First-principles data

We ran PBE on CoCu2Pd3In6 (P2/m) (on the lattice of CoCu2Au3In6) and found that its total magnetic moment per atom is 0.05 μ_B/atom.

We ran PW91 on a two-dimensional (2D) nanosheet of titanium tin sulfide TiSnS$_{4}$ (-2.4% biaxial strain in its plane) and found that its WF is 6.24 eV.

When a two-dimensional (2D) nanosheet of As$_{2}$Se$_{3}$ (arsenic(III) selenide) (+2.4% uniaxial strain in its plane, at right angles to a shortest lattice vector) is calculated with PBE0@PBE, the IP is 5.88 eV.

We ran SCAN on the Ti-Nb-Ru compound Ti$_{3}$Nb$_{2}$Ru$_{5}$ (#10) and found that its electronic density of states near the Fermi level (within about 0.2 eV) is 0.627 states/eV per atom.